Computed values

## β-Si3N4 in P63/m, Mn on Si's site, charge -1, spin 2, about Cs symmetry, nucleus: Si with 4 N at 1.70 to 1.74 Å, 2.99 Å from the atom with the most spin
r2SCAN on HSE06 geometries results
spin density integrated over the atom's Voronoi cell: 0.008 electrons

## diamond cubic Si in Fd3̄m, substitutional vanadium atom, charge -1, spin 1, about Td symmetry, nucleus: V with 4 Si at 2.44 to 2.45 Å, part of the defect and with the most spin
PBEsol on HSE06 geometries results
spin density integrated over the atom's Voronoi cell: 1.815 electrons

## sinoite (Si₂N₂O), zinc atom occupying a silicon lattice site (Zn_{Si}), charge +1, spin 3/2, about C1 symmetry, nucleus: Si with 1 O at 1.61 Å and 3 N at 1.70 to 1.75 Å, 3.36 Å from the atom with the most spin, mean of 3 alike
DD-PBE0 on HSE06 geometries results
remark: not fully relaxed
spin density integrated over the atom's Voronoi cell: 0.000 electrons

## cubic GaAs, complex formed by a nitrogen atom occupying an arsenic lattice site and an arsenic vacancy (N_{As}–V_{As}), charge 0, spin 1/2, about C1 symmetry, nucleus: Ga with 4 As at 2.45 to 2.46 Å, 4.08 Å from the atom with the most spin
DD-PBE0 on HSE06 geometries results
remark: this charge is never the stable one
spin density integrated over the atom's Voronoi cell: 0.021 electrons

## 4H-SiC in P6₃mc, complex formed by a boron atom occupying a carbon lattice site and a carbon vacancy (B_{C}–V_{C}), 4H polytype, charge 0, spin 1/2, on the quasi-cubic site of C and the quasi-cubic site of C, about C1 symmetry, nucleus: Si with 3 C at 1.87 to 1.92 Å, 3.21 Å from the atom with the most spin
r2SCAN on HSE06 geometries results
spin density integrated over the atom's Voronoi cell: 0.175 electrons

## monoclinic HfO2 in P21/c, F on O's site, charge 0, spin 1/2, on the O site with 3 Hf at a mean 2.08 Å, about C1 symmetry, nucleus: Hf with 7 O at 2.04 to 2.25 Å, 3.53 Å from the atom with the most spin
PBEsol on HSE06 geometries results
spin density integrated over the atom's Voronoi cell: 0.015 electrons

## baddeleyite (ZrO₂), oxygen vacancy (V_{O}), charge -1, spin 1/2, on the O site with 4 Zr at a mean 2.21 Å, about C1 symmetry, nucleus: Zr with 6 O at 2.11 to 2.22 Å, 3.31 Å from the atom with the most spin
HSE06 results
spin density integrated over the atom's Voronoi cell: 0.187 electrons
l = 0 projected spin population in the atom's PAW sphere: 0.013 electrons
net p-electron spin within the atom's projector augmented-wave sphere: 0.001 electrons
d-orbital spin population in the atom's PAW sphere: 0.113 electrons
f-projected spin magnetization within the atom's PAW sphere: 0.001 electrons

## A-La₂O₃, carbon atom occupying a lanthanum lattice site (C_{La}), charge +3, spin 1, about C1 symmetry, nucleus: La with 7 O at 2.35 to 2.77 Å, 2.77 Å from the atom with the most spin
HSE06 results
remark: a lower, rearranged state exists; not fully relaxed
spin density integrated over the atom's Voronoi cell: -0.008 electrons
net p-electron spin within the atom's projector augmented-wave sphere: -0.001 electrons
d-orbital spin population in the atom's PAW sphere: -0.004 electrons
f-projected spin magnetization within the atom's PAW sphere: -0.001 electrons

## InGaZnO₄ in P2/m, complex formed by a lithium atom occupying a zinc lattice site and a silicon atom occupying a gallium lattice site (Li_{Zn}–Si_{Ga}), Ga and Zn ordered in rows, charge +1, spin 1/2, about C1 symmetry, nucleus: Si with 4 O at 1.64 to 1.68 Å, part of the defect, 5.08 Å from the atom with the most spin
PBEsol on HSE06 geometries results
spin density integrated over the atom's Voronoi cell: 0.000 electrons

## alpha-quartz SiO2 in P3221, C on Si's site next to Sn on Si's site, charge +1, spin 1/2, about C1 symmetry, nucleus: Si with 4 O at 1.61 to 1.62 Å, 4.16 Å from the atom with the most spin
DD-PBE0 on HSE06 geometries results
spin density integrated over the atom's Voronoi cell: 0.000 electrons

## wurtzite ZnO, interstitial nitrogen atom (Nᵢ), charge +2, spin 1/2, about Cs symmetry, nucleus: O with 4 Zn at 1.93 to 1.97 Å, 2.71 Å from the atom with the most spin, mean of 2 alike
r2SCAN on HSE06 geometries results
remark: this charge is never the stable one
spin density integrated over the atom's Voronoi cell: 0.007 electrons

## anatase (TiO₂), iron atom occupying a titanium lattice site (Fe_{Ti}), charge +2, spin 2, about Cs symmetry, nucleus: Ti with 6 O at 1.89 to 2.03 Å, 3.02 Å from the atom with the most spin
DD-PBE0 on HSE06 geometries results
remark: a lower, rearranged state exists
spin density integrated over the atom's Voronoi cell: 0.005 electrons

## zinc-blende GaP, interstitial hydrogen atom (Hᵢ), charge 0, spin 1/2, about C3v symmetry, nucleus: P with 4 Ga at 2.35 to 2.36 Å, 4.52 Å from the atom with the most spin, mean of 6 alike
HSE06 results
remark: this charge is never the stable one
spin density integrated over the atom's Voronoi cell: 0.006 electrons
l = 0 projected spin population in the atom's PAW sphere: 0.001 electrons
net p-electron spin within the atom's projector augmented-wave sphere: 0.002 electrons

## zinc-blende InP, indium vacancy (V_{In}), charge -2, spin 1/2, about C3v symmetry, nucleus: In with 4 P at 2.56 Å, 4.79 Å from the atom with the most spin, mean of 3 alike
DD-PBE0 on HSE06 geometries results
spin density integrated over the atom's Voronoi cell: -0.001 electrons

## diamond-cubic Ge in Fd3̄m, complex formed by a vacancy and an interstitial oxygen atom (V_{Ge}–Oᵢ), at the measured lattice, charge -1, spin 1/2, about Cs symmetry, nucleus: Ge with 3 Ge at 2.46 to 2.55 Å, with the most spin
HSE06 results
remark: probably depends on the cell's size; sensitive to the k-mesh
spin density integrated over the atom's Voronoi cell: 0.199 electrons
l = 0 projected spin population in the atom's PAW sphere: 0.063 electrons
net p-electron spin within the atom's projector augmented-wave sphere: 0.075 electrons
d-orbital spin population in the atom's PAW sphere: -0.001 electrons

## zinc-blende Si₀.₅Ge₀.₅, complex formed by a germanium vacancy and an interstitial fluorine atom (V_{Ge}–Fᵢ), an ordered alloy, charge -2, spin 1/2, about Cs symmetry, nucleus: F with 1 Si at 1.62 Å, part of the defect, 2.77 Å from the atom with the most spin
DD-PBE0 on HSE06 geometries results
spin density integrated over the atom's Voronoi cell: 0.021 electrons